DFT results

[r²SCAN on HSE06 geometries] 4H-SiC in P63mc, #186, Ni-on-Si substitution, 4H polytype, charge 0, spin 1, on the hexagonal site of Si, about Cs symmetry, nucleus: C with 4 Si at 1.88 to 1.89 Å, 4.75 Å from the atom with the most spin: integrated spin magnetization in the atom's Voronoi volume = 0.023 electrons
[LDA] polar orthorhombic (Pca21) ZrO2 with Sn on 6.25% of the cation sites and uncompensated vacancies on 3.12% of the O sites, stress-free, one quasi-random Zr30Sn2O62 cell (remark: not checked against measurements): Hill average of the bulk modulus, KH = 195 GPa, polycrystalline shear modulus in the Hill approximation = 98 GPa
[LAK on r²SCAN+rVV10 geometries] 2H-WS2 (P63/mmc) with V on 2% of the W sites (3.7×10²⁰ cm⁻³), bulk layered crystal, periodic array of neutral dopants, at the undoped r2SCAN+rVV10 lattice, no spin-orbit coupling (remark: not checked against measurements): impurity potential seen by holes 0.34 eV from EV at a crystal momentum transfer of 0.46 Å⁻¹ (rms matrix element × V_cell) = 120 eV Å³
[HSE] triclinic HfZrO4 in P-1, #2, S-on-O substitution, at the 2i position of the ordered alloy, a site surrounded by 1 Hf, 2 Zr and 1 O atoms at 2.20 Å on average (remark: this charge state isn't settled): closest sulfur–oxygen distance, charge state +6 = 1.51 Å, distance of the S atom from the lattice site, charge +6 = 1.34 Å, closest sulfur–oxygen distance, charge state +4 = 1.62 Å, distance of the S atom from the lattice site, charge +4 = 1.94 Å, closest sulfur–oxygen distance, charge state +2 = 1.69 Å, distance of the S atom from the lattice site, charge +2 = 1.40 Å
[r²SCAN-D4//ωB97X-D3(BJ)] gaseous c-C4F8, name: octafluorocyclobutane (remark: not checked against measurements): negative-ion vertical detachment energy = 2.01 eV
[CCSD(T)//ωB97X-D3(BJ)] gas-phase dissociative ionization e⁻ + Mo(CO)2(CNMe) → Mo(CO)2 + CNMe⁺ + 2 e⁻, CNMe: methyl isocyanide (remark: not checked against measurements; some of this molecule's thresholds have a large triples correction; a ground state's spin is unsure): Eth (thermochemical, 0 K) = 13.81 eV
[r²SCAN on r²SCAN+rVV10 geometries] hydroxylated monoclinic HfO2(-111), with 2.3 terminal OH and 2.3 bridging OH per nm², B atom (bonded to 4 H and B; one of 2 alike) of intact adsorbed B2H6, coverage 0.76 per nm² (remark: at best metastable, as a reacted form is lower): Bader charge on B in the ground state = 1.82 e, q_Bader(B) with the core hole (hole charge included) = -0.07 e, increase in the adsorbate's Bader electron population with the core hole (an overestimate of the charge transfer) = 0.17, full span of initial-state B 1s XPS shifts within the set of like atoms (highest − lowest) = 0.33 eV
[r²SCAN+rVV10//rev-vdW-DF2] reaction Ru(C2H4)Cp(CO)2* → RuCp(CO)2* + C2H4* on Ru(10-11) (remark: the same calculation in rev-vdW-DF2 missed its lab check; a ligand is bound by another atom than usual; DFT didn't follow the whole path): transition-state energy relative to the adsorbed reactant = 0.59 eV
[transition-state theory on optB88-vdW//r²SCAN+rVV10] model native oxide of Cu: Cu2O(100), bridging OH coverage 5.6 per nm², reaction O-H* + HfCl4 → O-HfCl3* + HCl at a full inhibitor layer of butanethiol (bound by BuSH + OH* → C4H9S* + H2O; 5.6 per nm²), less one molecule per cell,, cell footprint 1.43 nm², gas pressure set to 10 Pa (remark: not checked against measurements; with estimated vibrations): Ea(from adsorbed state, 250 °C) in the Arrhenius rate law = 1.13 eV, log10 of the first-order rate constant for reaction of the adsorbed species, in s⁻¹, at 250 °C = 1.3, log kb (base 10, backward reaction, s⁻¹) at 250 °C = 11.3, log10 of the reactive sticking probability at 250 °C = -11.0
[DD-PBE0 on HSE06 geometries] alpha-Al2O3 in R-3c, #167, C-on-Al substitution complexed with a vacancy on the Al sublattice, charge +3, spin 5/2, about C1 symmetry, nucleus: Al with 6 O at 1.91 to 1.93 Å, part of the defect, 3.69 Å from the atom with the most spin (remark: the isotropic part lacks core polarization): isotropic ²⁷Al HFCC = -0.26 MHz, ²⁷Al anisotropic hyperfine constant b (A∥ = a + 2b) = 0.21 MHz
[scalar-relativistic LDA] isolated neutral Ne–In atom pair, lowest state found, referenced to the free atoms (remark: not checked against measurements): interaction energy ΔE_int at 1.8 Å = 2.371 eV, interaction energy ΔE_int at 2 Å = 1.004 eV, interaction energy ΔE_int at 2.2 Å = 0.399 eV, interaction energy ΔE_int at 2.4 Å = 0.128 eV, interaction energy ΔE_int at 2.6 Å = 0.011 eV, interaction energy ΔE_int at 2.8 Å = -0.034 eV
[r²SCAN] wurtzite Al0.67Sc0.33N with La on 16.7% of the cation sites, (0001) film at +2% biaxial strain, one quasi-random Al24Sc16La8N48 cell, single domain (remark: not checked against measurements): e33 = 2.38 C/m², e31 = -0.60 C/m², e15 = -0.32 C/m², e31,f = -2.05 C/m²
[optB88-vdW//rev-vdW-DF2] rhombohedral AlF3 (remark: not checked against measurements): formation enthalpy = -3.79 eV per atom; vs measured: formation enthalpy -1510 kJ/mol, or -3.913 eV/atom (trigonal, 298.15 K)
[PBE0-D3(BJ) on r²SCAN+rVV10 geometries] densified amorphous SiO2, reaction Si-O + H2O → Si-OH + H-O of one molecule with one Si-O bond, at one 1.61 Å bond picked as typical, with the attacked Si bonded to 4 O, and the leaving O to 2 Si at an angle of 143° to the bond (remark: not checked against measurements; the glass is a bond-switching model; other bonds change too): pre-reactive complex energy relative to the separated reactants (free molecule and empty glass) = 0.47 eV
[r²SCAN+rVV10] pristine β-Si3N4(0001), etch step CH2F2(g) → CH2F (on 1 N) + F (on 1 Si) (CH2F2 breaking its C-F bond), 1.50 nm² supercell (remark: the surface is metastable, as it has a lower form; charges from the smooth valence density): partial charge (Bader) on the reacting silicon at the transition state = 3.11 e, partial charge (Bader) on the reacting nitrogen at the transition state = -2.13 e, partial charge (Bader) on the reacting carbon at the transition state = 0.65 e, partial charge (Bader) on the reacting fluorine at the transition state = -0.84 e
[rev-vdW-DF2] the reaction Si(CH3)3(N(CH3)2)* → Si(CH3)3* + N(CH3)2* on Mo(110) (remark: this method missed its lab check; a lower path, on which other bonds change too, may exist; only an estimate, as no saddle converged): transition-state energy relative to the adsorbed reactant = 0.93 eV, energy of the activated complex relative to the reactant in the gas phase = -0.18 eV
[rev-vdW-DF2] atomic sulfur adsorbed on the aluminum-terminated (100) surface of RuAl, 1.4 S/nm², most stable site: greatest distance moved by a host atom = 0.07 Å, elastic energy of the host crystal = 0.05 eV
[BEEF-vdW on rescaled rev-vdW-DF2 geometries] Ni in place of one Mo atom 1.5 Å below the Si-terminated Mo3Si(110) surface (remark: the same calculation in rev-vdW-DF2 missed its lab check on pure metals): energy of substituting an atom from ferromagnetic solid nickel for molybdenum, with the removed atom going to solid molybdenum = 0.98 eV, energy change on moving the impurity to this site from an equivalent site 4.1 Å below the surface = -0.14 eV
[binary-encounter-Bethe (BEB) theory on Hartree-Fock orbitals with an ωB97M-V threshold] gaseous CF3CHFCF3, name: 1,1,1,2,3,3,3-heptafluoropropane (remark: not checked against measurements; its ionization threshold is unsure): rate coefficient for ionization by electron impact (Maxwell–Boltzmann distribution, k_BT_e = 2 eV) = 1.2e-17 m³/s, rate coefficient for ionization by electron impact (Maxwell–Boltzmann distribution, k_BT_e = 3 eV) = 2.3e-16 m³/s, rate coefficient for ionization by electron impact (Maxwell–Boltzmann distribution, k_BT_e = 5 eV) = 3.2e-15 m³/s, rate coefficient for ionization by electron impact (Maxwell–Boltzmann distribution, k_BT_e = 10 eV) = 3.3e-14 m³/s
[rev-vdW-DF2] cyclo[CH2CH2CH2CH2CH2CH2CH2CH2]* → cyclo[CH2CH2CH2CH2CH2CH2CH2CH]* + H* on Cu(111) (remark: this method missed its lab check): transition-state energy relative to the adsorbed reactant = 1.52 eV, energy of the activated complex relative to the reactant in the gas phase = 0.90 eV
[optB86b-vdW on r²SCAN geometries] trigonal V2N in P-31m, #162, Ru interstitial (remark: not checked against measurements): solution energy of Ru relative to bulk Ru = 4.71 eV
[HISS + transition-state theory with r²SCAN prefactors] an O vacancy holding two H in amorphous InGaZnO4 (cooled at 3 K/ps), mean over sites (remark: a learned potential made the glass; not checked against measurements; in r2SCAN it would probably ionise first at some sites): lg of the lowest-barrier 2 metal–H → H2 rate in s⁻¹, 0 charge state, 100 °C = -5.3, lg of the lowest-barrier 2 metal–H → H2 rate in s⁻¹, 0 charge state, 250 °C = 0.0, lg of the lowest-barrier 2 metal–H → H2 rate in s⁻¹, 0 charge state, 400 °C = 3.0
[optB86b-vdW on r²SCAN geometries] tetragonal WSi2 in I4/mmm, #139, vacancy-assisted In migration, replacing silicon, with a silicon-site vacancy as its partner (remark: not checked against measurements; may not be converged with the cell's size): Eb(solute–vacancy), with Eb > 0 for attraction = 0.20 eV
[LAK on r²SCAN geometries] gallium zinc oxide (amorphous, 5 Ga per 1 Zn), O atom (bonded to 2 Ga and 1 Zn; 2.71 Å from the defect) at interstitial H (charge -1; as H on metal; nearest metals Ga at 1.6 Å, Ga at 2.1 Å, Ga at 3.0 Å, Ga at 3.1 Å and Zn at 3.3 Å) (remark: such values missed their lab check; a learned potential made the glass; usually not the lowest form at this charge; includes a lasting rearrangement of the glass): ¹⁷O NMR quadrupolar coupling parameter C_Q = 4.45 MHz
[r²SCAN-D4//PBE0-D3(BJ)] gas-phase reaction HfF4(SMe2) → HfF4 + Me2S (remark: not checked against measurements): reaction enthalpy for bond cleavage at 298 K = 74.5 kJ/mol
[harmonic transition-state theory on optB88-vdW//rev-vdW-DF2] reaction NiF* → Ni* + F* on Ni-terminated δ-Ni2Si(100) (axes b < a < c) (remark: the same calculation in rev-vdW-DF2 missed its lab check on barriers; the saddle is mainly another motion than the bond's breaking): log10 of the rate constant of the forward reaction in s⁻¹ at 200 °C = 11.4, log10 of the rate constant of the forward reaction in s⁻¹ at 300 °C = 11.7, log10 of the rate constant of the forward reaction in s⁻¹ at 400 °C = 11.8, log10 of the reverse rate constant in s⁻¹ at 300 °C, per site at unit coverages = 5.8
[transition-state theory on optB88-vdW//r²SCAN+rVV10] hydroxylated monoclinic ZrO2(-111), with 4.5 bridging OH per nm², reaction Ru(tmm)(CO)3 → Ru(tmm)(CO)2* + CO (Ru(tmm)(CO)3 = tricarbonyl(trimethylenemethane)ruthenium) at a full inhibitor layer of 3-hexyne (bound by hexyne + H* → C6H11*; 3.0 per nm²), 1.33 nm² cell, gas at 10 Pa (remark: not checked against measurements; from a constrained structure, not a true saddle; the final products' energy is unknown; with estimated vibrations): log10 of the net rate per site in s⁻¹ at 150 °C, for this reaction in the absence of competing ones = -45.2, log10 of the net rate per site in s⁻¹ at 250 °C, for this reaction in the absence of competing ones = -36.7, log10 of the net rate per site in s⁻¹ at 350 °C, for this reaction in the absence of competing ones = -30.9
[r²SCAN+rVV10] bare Al(111), etch step SF6(g) → 3 F (each on 1 Al) + SF3 (near the surface, with no covalent bond to it), where the SF3 is held as a cation (SF6 breaking its S-F bond), 1.10 nm² cell (remark: not checked against measurements): ΔE_ads before reaction (negative if bound) = -0.19 eV, E(product) − E(separated reactants) = -4.69 eV
[transition-state theory on rev-vdW-DF2//r²SCAN+rVV10] clean W(110), reaction [C2H5S]* + HfCl4 → Cl* + [C2H5S]HfCl3 at a full inhibitor layer of diethyl disulfide (bound by Et2S2 → 2 C2H5S*; 2.7 per nm²), cell footprint 1.48 nm², gas pressure set to 10 Pa (remark: not checked against measurements; from a constrained structure, not a true saddle; with estimated vibrations): log10 of the net rate per site in s⁻¹ at 150 °C, for this reaction in the absence of competing ones = -5.5, log10 of the net rate per site in s⁻¹ at 250 °C, for this reaction in the absence of competing ones = -4.1, log10 of the net rate per site in s⁻¹ at 350 °C, for this reaction in the absence of competing ones = -3.5
[harmonic transition-state theory on optB88-vdW//rev-vdW-DF2] ligand dissociation AlH3(N(CH3)3)* → AlH3* + N(CH3)3* on the Al/Rh-terminated (110) facet of RhAl (remark: the same calculation in rev-vdW-DF2 missed its lab check on barriers; it probably has a faster way to split): log10 of the rate constant of the forward reaction in s⁻¹ at 200 °C = 5.2, log10 of the rate constant of the forward reaction in s⁻¹ at 300 °C = 6.8, log10 of the rate constant of the forward reaction in s⁻¹ at 400 °C = 7.9, log10 of the reverse rate constant in s⁻¹ at 300 °C, per site at unit coverages = 8.4, log₁₀ of the surface reaction probability per collision from the gas phase at 300 °C = 0.0
[PBE0-D3(BJ)//ωB97X-D3(BJ)] complex of MoH(O)F3 with SiH3SiH2F formed when MoOF4 and Si2H6 exchange ligands in the gas phase, spin multiplicity 1 (remark: not checked against measurements): H_rel (298 K, separated reactants as zero) = -26.1 kJ/mol
[RPBE ΔSCF on r²SCAN+rVV10 geometries] bare TiN (100) substrate, O atom (bonded to S) of intact adsorbed MeSO3H, surface coverage 0.86 nm⁻² (remark: not checked against measurements; at best metastable, as a reacted form is lower; the hole is probably overscreened in this small cell; a charge-transfer final state, so the main line may lie higher): core-level O 1s binding-energy shift (relative to O bonded to S in gaseous MeSO3H, after adding the adsorbate-free surface's work function) = -1.93 eV